Calculated properties

| Crystal | Case | Method | Remark | Result |
|---|---|---|---|---|
| amorphous indium gallium oxide with an atomic In:Ga ratio of 1:5 | O atom (bonded to 1 In and 2 Ga; 3.28 Å from the defect) at an O vacancy (charge 0; the missing O was bonded to 3 Ga; nearest metals Ga at 1.4 Å, Ga at 1.5 Å, Ga at 2.3 Å, Ga at 2.7 Å and Ga at 3.4 Å) | HSE06 on r²SCAN geometries | such values missed their lab check; a learned potential made the glass; includes a lasting rearrangement of the glass | ¹⁷O C_Q 5.55 MHz |
| amorphous InGaZnO$_4$ cooled from the melt at 270 K/ps | O atom (bonded to 1 In, 1 Ga and 1 Zn; 3.29 Å from the defect) at interstitial H (charge +1; as a hydroxyl; nearest metals Ga at 2.6 Å, Zn at 2.7 Å, In at 2.7 Å, In at 3.0 Å and In at 3.0 Å) | DFT (r2SCAN) | such values missed their lab check; a learned potential made the glass; includes a lasting rearrangement of the glass | ¹⁷O C_Q 3.40 MHz; electric-field-gradient (EFG) asymmetry η 0.17 |
| AlCl3 on unpassivated ZrN(100) | molecularly adsorbed at 0.73 per nm² | rev-vdW-DF2 | the same calculation in r2SCAN+rVV10 missed its lab check; counts from the monomer, though the vapour can be largely dimers | E$_{ad}$ (negative values indicate attraction to the surface) -3.24 eV |
| first intermediate in the aqueous cleavage of the Si-O bond of SiF3-OSi(NH2)3 (a cluster model of silicon oxynitride) by HF with H3O⁺ | 3 further explicit waters, etchant at 1 mol/L, its parts already together, associative path; at this point: adduct | ωB97M-V/SMD//B3LYP-D4 | - | Si–O(leaving group) Wiberg bond index 0.63; IAO partial charge of the central Si 2.06 e; IAO-derived partial atomic charge on the O being displaced -1.00 e |